DFT results

At the DFT-r2SCAN level, DyCuAl in P-62m shows an enthalpy of formation of -0.50 eV per atom.
According to DFT-r2SCAN, the cobalt zinc boride Co₂₀Zn₃B₆ in Fm3̄m, no. 225 has an enthalpy of formation of -0.07 eV per atom.
At the DFT-r2SCAN level, the technetium carbide Tc₇C in R3̄, no. 148 shows an enthalpy of formation of 0.01 eV per atom.
At the DFT-r2SCAN level, YSiS in P4/nmm shows an enthalpy of formation of -1.44 eV per atom.
According to DFT-r2SCAN, La₃Ag intermetallic in P4/mmm, no. 123 has an enthalpy of formation of -0.12 eV per atom.
According to DFT-r2SCAN, Zr8Re in C2/m has an enthalpy of formation of -0.03 eV per atom.
At the DFT-PBEsol level, LiSc3O3N in Pm-3m shows an enthalpy of formation of -2.89 eV per atom.
At the r2SCAN+rVV10 level, TiNb₂ intermetallic in P2₁/m, no. 11 shows an enthalpy of formation of 0.01 eV per atom.
At the DFT-r2SCAN level, Ra6IrAg in R3 shows an enthalpy of formation of -0.13 eV per atom.
According to DFT-r2SCAN, the hafnium aluminum boride HfAlB₄ in P6/mmm, no. 191 has an enthalpy of formation of -0.48 eV per atom.
At the r2SCAN+U level, Y2Mo2O7 in I41/a shows an enthalpy of formation of -2.96 eV per atom.
At the r2SCAN+rVV10 level, LiHgAsS₄ in I4̄, no. 82 shows an enthalpy of formation of -0.42 eV per atom.
According to DFT-r2SCAN, the francium protactinium oxide FrPaO₃ in Pm3̄m, no. 221 has an enthalpy of formation of -3.21 eV per atom.
At the DFT-r2SCAN level, CeC in P63mc (no spin) shows an enthalpy of formation of -0.10 eV per atom.
According to DFT-r2SCAN, AgGaSi₂AsP₃ in P1, no. 1 has an enthalpy of formation of -0.22 eV per atom.
At the r2SCAN+rVV10 level, CsHgSb in Cmcm shows an enthalpy of formation of -0.40 eV per atom.
At the DFT-PBEsol level, the hafnium beryllium boride Hf₃BeB₅ in P6̄2m, no. 189 shows an enthalpy of formation of -0.96 eV per atom.
At the DFT-r2SCAN level, CsTaB2O6 in Pmn21 shows an enthalpy of formation of -2.79 eV per atom.
According to r2SCAN+rVV10, W₃Si₄O₈S₆ in P6̄2m, no. 189 has an enthalpy of formation of -2.10 eV per atom.
According to r2SCAN+rVV10, CuAlTeSe in P2221 has an enthalpy of formation of -0.53 eV per atom.
According to r2SCAN+U, the lead molybdenum oxide Pb₂MoO₄ in P2₁/c, no. 14 has an enthalpy of formation of -1.58 eV per atom.
According to DFT-r2SCAN, the cadmium scandium oxide CdSc₂O₄ in Fd3̄m, no. 227 has an enthalpy of formation of -3.12 eV per atom.
At the r2SCAN+rVV10 level, RuAsSe in P21 shows an enthalpy of formation of -0.53 eV per atom.
At the DFT-HSE06 level, MoBO3 in P63/mmc shows an enthalpy of formation of -2.00 eV per atom.